DFT results

At the MACE-MPA-0+D3(BJ) (machine-learned potential) level, MgIn2Se4 [R-3m] shows an energy relative to the I-42d structure of -41.60 meV/atom. At the DFT-r2SCAN level, zinc germanium arsenide [P-4m2, no. 115] (remark: doubtful: it includes the strain energy of another functional's geometry) shows an energy relative to the I-42d structure of 26.54 meV/atom. According to revPBE+D3(BJ), copper gallium sulfide [R3m, no. 160] has an energy relative to the I-42d structure of 134.5 meV/atom. According to PET-MAD-S 1.6 (machine-learned potential), silver aluminum sulfide [P3m1, no. 156] has an energy relative to the I-42d structure of 72.55 meV/atom.